Al2B2N3As (Cm) was studied in PBEsol, where its lowest optical phonon at the zone centre (negative if imaginary) equals 26.33 cm⁻¹. HfSnS3Se (Imm2) was studied in PET-OMAD-S (machine-learned potential), where its lowest optical phonon at the zone centre (negative if imaginary) equals 41.51 cm⁻¹. monoclinic GaFrS2 (No. 15) was studied in PBEsol, where its lowest optical phonon at the zone centre (negative if imaginary) equals 27.32 cm⁻¹. monoclinic CuRbTe3 (No. 15) was studied in PET-OMAD-S (machine-learned potential) (remark: doubtful: it relaxed to a cell whose proportions differ from the given one's by over 8%), where its lowest optical phonon at the zone centre (negative if imaginary) equals 18.44 cm⁻¹. Within PET-OMAD-S (machine-learned potential), tetragonal InScLa (No. 129) is found to have a lowest optical phonon at the zone centre (negative if imaginary) of 52.51 cm⁻¹. Cd3Hg2S2Te3 (Cm) was studied in PET-OMat-S (machine-learned potential), where its lowest optical phonon at the zone centre (negative if imaginary) equals 21.29 cm⁻¹. rhombohedral Ga2InB2P5 (No. 160) was studied in PBEsol, where its lowest optical phonon at the zone centre (negative if imaginary) equals 49.93 cm⁻¹. monoclinic HgCd2Se2Te (No. 8) was studied in PBEsol, where its lowest optical phonon at the zone centre (negative if imaginary) equals 26.78 cm⁻¹. Ni5Ga2Si (I4/mmm) was studied in SevenNet-0 (machine-learned potential), where its lowest optical phonon at the zone centre (negative if imaginary) equals 98.74 cm⁻¹. Within PET-OMat-S (machine-learned potential), orthorhombic CrGe2 (No. 62) is found to have a lowest optical phonon at the zone centre (negative if imaginary) of 104.7 cm⁻¹. Within PBEsol, hexagonal Ni2Y2Te (No. 187) is found to have a lowest optical phonon at the zone centre (negative if imaginary) of 86.40 cm⁻¹. Within MACE-MPA-0 (machine-learned potential), tetragonal Fe2Ge (No. 139) is found to have a lowest optical phonon at the zone centre (negative if imaginary) of 195.0 cm⁻¹.